With r2SCAN meta-GGA, we obtain for ZrNbCSn [P-3m1, #164] a ΔEf of -0.71 eV atom⁻¹.
Calculations on AlIn2As2Sb [P3m1, #156] with r2SCAN meta-GGA yield a ΔEf of -0.33 eV atom⁻¹.
With r2SCAN+rVV10, we obtain for SiO2 (silica) [Pnma, #62] a ΔEf of -2.88 eV atom⁻¹. Measurements on SiO2 (alpha quartz, P3121) find a formation enthalpy of -910.94 kJ/mol.
With optB88-vdW, we obtain for AgAuSn8 intermetallic [C222, #21] (remark: doubtful: it includes the strain energy of another functional's geometry) a ΔEf of 0.01 eV atom⁻¹.
Calculations on ZnPb5S5Te [Cm, #8] with PET-OMat-S (machine-learned potential) yield a ΔEf of -0.51 eV atom⁻¹.
With HSE06 hybrid DFT, we obtain for RuAl5 intermetallic [P2/m, #10] (remark: doubtful: it includes the strain energy of another functional's geometry) a ΔEf of -0.31 eV atom⁻¹.
With optB86b-vdW, we obtain for Hf2TiRh9 intermetallic [P-3m1, #164] (remark: doubtful: it includes the strain energy of another functional's geometry) a ΔEf of -0.71 eV atom⁻¹.
Calculations on K3RbSeSO6 [P3m1, #156] with r2SCAN meta-GGA yield a ΔEf of -1.70 eV atom⁻¹.
With HSE06 hybrid DFT, we obtain for Ca2N2H [C2/c, #15] a ΔEf of -0.53 eV atom⁻¹.
Calculations on the titanium niobium carbide TiNb5C3 [R3, #146] with SevenNet-0 (machine-learned potential) yield a ΔEf of -0.57 eV atom⁻¹.
Calculations on Ta2MoW5 intermetallic [P-4m2, #115] with DFT (PBEsol) yield a ΔEf of -0.10 eV atom⁻¹.
Calculations on the hafnium titanium selenide HfTiSe6 [Pm, #6] with rVV10 yield a ΔEf of -0.86 eV atom⁻¹.